compound  symmetry  theory  result  measured
Rh6Ti2B  Fm-3m  the RPA on formation and cohesion (on r2SCAN's orbitals)  RPA cohesive energy 6.09 eV atom⁻¹  -
NiAs-type BiPt  -  the RPA on formation and cohesion (on r2SCAN's orbitals)  RPA cohesive energy 4.32 eV atom⁻¹; random-phase-approximation (RPA) formation energy -0.273 eV atom⁻¹  -
Al2CS  I-42d  the RPA on formation and cohesion (on r2SCAN's orbitals)  RPA cohesive energy 4.89 eV atom⁻¹; random-phase-approximation (RPA) formation energy -0.82 eV atom⁻¹  -
AlCo4Fe3  P4/mmm  the RPA on formation and cohesion (on r2SCAN's orbitals)  RPA cohesive energy 4.26 eV atom⁻¹  -
Sr2Ta5O9  P4/mmm  the RPA on formation and cohesion (on r2SCAN's orbitals)  RPA cohesive energy 6.85 eV atom⁻¹; random-phase-approximation (RPA) formation energy -2.76 eV atom⁻¹  -
IrNiZr  Imma  the RPA on formation and cohesion (on r2SCAN's orbitals)  RPA cohesive energy 6.45 eV atom⁻¹  -
antifluorite Li2S  Fm-3m  the RPA on formation and cohesion (on r2SCAN's orbitals)  RPA cohesive energy 3.41 eV atom⁻¹; random-phase-approximation (RPA) formation energy -1.55 eV atom⁻¹  cohesive energy = 3.59 eV per atom (heats of formation), formation enthalpy = -446 kJ/mol (298 K)
epsilon-TiO  -  the RPA on formation and cohesion (on r2SCAN's orbitals)  RPA cohesive energy 6.24 eV atom⁻¹  TiO (phase not stated): cohesive energy = 6.44 eV per atom
Mg2BaSe3  Immm  the RPA on formation and cohesion (on r2SCAN's orbitals)  RPA cohesive energy 3.72 eV atom⁻¹; random-phase-approximation (RPA) formation energy -1.78 eV atom⁻¹  -
Sr3P4  Fdd2  the RPA on formation and cohesion (on r2SCAN's orbitals)  RPA cohesive energy 3.67 eV atom⁻¹; random-phase-approximation (RPA) formation energy -1.10 eV atom⁻¹  -
GaPdLi2  F-43m  the RPA on formation and cohesion (on r2SCAN's orbitals)  RPA cohesive energy 2.81 eV atom⁻¹; random-phase-approximation (RPA) formation energy -0.516 eV atom⁻¹  -
Ga2Co3  P4/mmm  the RPA on formation and cohesion (on r2SCAN's orbitals)  RPA cohesive energy 3.79 eV atom⁻¹  -